Calculated properties

LaPd$_2$Ge in Pnma | DFT (r2SCAN) | shear modulus G: 30.1 GPa | Young's modulus of elasticity: 82.7 GPa | Poisson's ratio σ: 0.37 | density ρ: 8.86 g/cm³ | K: 107 GPa | universal anisotropy: 0.49
Ho3ScO6 in R-3 | DFT (r2SCAN) | shear modulus G: 71.1 GPa | Young's modulus of elasticity: 186 GPa | Poisson's ratio σ: 0.31 | density ρ: 7.63 g/cm³ | K: 164 GPa | universal anisotropy: 0.27
tetragonal palladous oxide in P4$_2$/mmc | DFT (r2SCAN) | shear modulus G: 36.4 GPa | Young's modulus of elasticity: 102 GPa | Poisson's ratio σ: 0.41 | density ρ: 8.13 g/cm³ | K: 172 GPa | universal anisotropy: 2.2 [lab value: density 8.3 g/cm³]
AgPt$_2$O$_6$ in P$\bar{3}$1m | DFT (r2SCAN) | shear modulus G: 31.5 GPa | Young's modulus of elasticity: 87.2 GPa | Poisson's ratio σ: 0.38 | density ρ: 9.31 g/cm³ | K: 109 GPa | universal anisotropy: 6.0
La2Al2I in P63/mmc | r2SCAN+rVV10 | shear modulus G: 36.9 GPa | Young's modulus of elasticity: 89.8 GPa | Poisson's ratio σ: 0.22 | density ρ: 5.19 g/cm³ | K: 52.1 GPa | universal anisotropy: 0.20
RbMgBO$_3$ in P2$_1$3 | DFT (r2SCAN) | shear modulus G: 27.3 GPa | Young's modulus of elasticity: 71.5 GPa | Poisson's ratio σ: 0.31 | density ρ: 3.36 g/cm³ | K: 61.9 GPa | universal anisotropy: 0.10
CuMn2V3(PO4)6 in P1 | r2SCAN+U | shear modulus G: 46.3 GPa | Young's modulus of elasticity: 124 GPa | Poisson's ratio σ: 0.34 | density ρ: 3.42 g/cm³ | K: 130 GPa | universal anisotropy: 1.1
Fr$_2$SnI$_6$ in Fm$\bar{3}$m | r2SCAN+rVV10 | shear modulus G: 7.3 GPa | Young's modulus of elasticity: 18.5 GPa | Poisson's ratio σ: 0.28 | density ρ: 5.52 g/cm³ | K: 13.7 GPa | universal anisotropy: 0.85